Computed values

spinel Mg2VO4, magnesium-site niobium (Nb_Mg), 1 in every 8 substituted by r2SCAN meta-GGA → substitutional energy 1.2 eV
trigonal GeSi2 (space group P-3m1), germanium-site antimony (SbGe) (next to 4 Ge), 1 in every 16 substituted by PET-MAD-S 1.6 (machine-learned potential) → substitutional energy 0.8 eV
Chevrel phase CeMo6S8, molybdenum-site niobium (NbMo), 1 in every 12 substituted by SevenNet-l3i5 (machine-learned potential) → substitutional energy -0.8 eV
tetragonal Ga2S2Te (space group I41md), gallium-site beryllium (BeGa), 1 in every 16 substituted by DFT (PBEsol) → substitutional energy 0.6 eV
Pb4Sn3S2Te5 (space group P1), Li substituting for Sn (next to 3 S and 3 Te), 1 in 6 by BLYP (remark: doubtful: it includes the strain energy of another functional's geometry) → substitutional energy -1.0 eV
2H-cuprous aluminate (space group P63/mmc), aluminum-site phosphorus (PAl), 1 in every 8 substituted by r2SCAN meta-GGA → substitutional energy 7.6 eV
monoclinic ordered Hf0.4Zr0.6C (space group C2/m), carbon-site nitrogen (NC) (next to 4 Hf and 2 Zr), 1 in every 15 substituted by HSE06 hybrid DFT → substitutional energy -2.2 eV
monoclinic neptunium disilicide (NpSi2) (space group C2/c), neptunium-site tantalum (TaNp), 1 in every 8 substituted by r2SCAN meta-GGA (remark: doubtful: it includes the strain energy of another functional's geometry) → substitutional energy 2.7 eV
CdZn6S7 (space group R3m), Se substituting for S (site 4 of 7), 1 in 21 by HSE06 hybrid DFT (remark: doubtful: it includes the strain energy of another functional's geometry) → substitutional energy 0.2 eV
V2Te (space group P4/nmm), Se substituting for Te, 1 in 8 by r2SCAN meta-GGA (remark: doubtful: it includes the strain energy of another functional's geometry) → substitutional energy -1.0 eV
PtCu3 (space group I4/mmm), Au substituting for Cu (site 2 of 2), 1 in 24 by HSE06 hybrid DFT → substitutional energy 0.3 eV
trigonal Sn2Si9C (space group P3m1), silicon-site gallium (GaSi) (site 6 of 9), 1 in every 27 substituted by r2SCAN meta-GGA → substitutional energy 0.0 eV
c-boron nitride, boron-site gallium (GaB), 1 in every 27 substituted by SCAN+rVV10 → substitutional energy 5.0 eV
pyrite platinum pernitride, nitrogen-site nickel (NiN), 1 in every 16 substituted by HSE06 hybrid DFT → substitutional energy 4.1 eV
VSe (space group Cmcm), Mo substituting for V, 1 in 16 by r2SCAN meta-GGA → substitutional energy 2.5 eV
trigonal ordered ZnS0.5Se0.25Te0.25 (space group P3m1), tellurium-site iodine (ITe) (site 1 of 2), 1 in every 8 substituted by r2SCAN meta-GGA → substitutional energy 1.2 eV